| Compound | System | Theory | Remark | Mean hop length along the easiest endless path [Å] |
|---|---|---|---|---|
| an extra H atom in amorphous Mo2C | mean over cells | r2SCAN on a learned potential's geometries | a learned potential made the glass | 1.5 |
| excess nitrogen atom in a-TaN | mean value for the set of cells | r2SCAN on a learned potential's geometries | exchange with the host's own atoms wasn't searched, and may be easier; a learned potential made the glass | 1.7 |
| excess hydrogen atom in a-TiSi | mean value for the set of cells | r2SCAN on a learned potential's geometries | a learned potential made the glass | 1.5 |
| excess hydrogen atom in a-Ti35Si22N43 | mean value for the set of cells | r2SCAN on a learned potential's geometries | a learned potential made the glass | 1.7 |
| an extra C atom in amorphous Ta36Si14N50 | mean over cells | r2SCAN on a learned potential's geometries | a learned potential made the glass | 1.2 |